HSE06 + transition-state theory with a kT/h prefactor run on near-interface Ga dangling bond with three N back-bonds at SiO₂ on both polar faces of GaN, 0.7 Å into the GaN from interface 1, the Ga face, (0001), of GaN against SiO2, total charge 0, reaction: Ga-Cl + H2O → Ga-OH + HCl (remark: one path at one site in one model; not checked against measurements) finished: log10 k_f (k_f in s⁻¹, ZPE-corrected) at 125 °C = -11.9, log10 k_f (k_f in s⁻¹, ZPE-corrected) at 400 °C = -1.5, zero-point-corrected log10 of the reverse reaction rate in s⁻¹ at 125 °C = 8.6, zero-point-corrected log10 of the reverse reaction rate in s⁻¹ at 400 °C = 10.6
HSE06 + transition-state theory with a kT/h prefactor run on regular O atom near the interface of nitrided SiO2 on the polar faces of 4H-SiC, 0.6 Å into the amorphous SiO2 from interface 2, the C face, (000-1), of 4H-SiC against nitrided SiO2, total charge +1, reaction: H in a bond of the channel → H on the interface's O (remark: one path at one site in one model; not checked against measurements) finished: log10 k_f (k_f in s⁻¹, ZPE-corrected) at 125 °C = -2.8, log10 k_f (k_f in s⁻¹, ZPE-corrected) at 400 °C = 3.8, zero-point-corrected log10 of the reverse reaction rate in s⁻¹ at 125 °C = -14.8, zero-point-corrected log10 of the reverse reaction rate in s⁻¹ at 400 °C = -3.2